Computed values

Compound & Case & Theory & Remark & Result \\
\hline
gaseous thiophene & C atom (bonded to H and 2 C; one of 2 alike), in the isolated-molecule limit & r2SCAN+rVV10 & - & interatomic distance between bonded C and H atoms 1.08 Å; shortest C–C bond length 1.37 Å; d$_{max}$(C–C) 1.42 Å \\
wurtzite AlN with 8.33% B and 8.33% Y on the cation sublattice & fully relaxed, single Al$_{40}$B$_{4}$Y$_{4}$N$_{48}$ SQS & DFT (r2SCAN) & the same calculation in r2SCAN+rVV10 missed its lab check & in-plane optical dielectric constant (perpendicular to c) 4.57; ε$_{∞}$ parallel to c 4.67 \\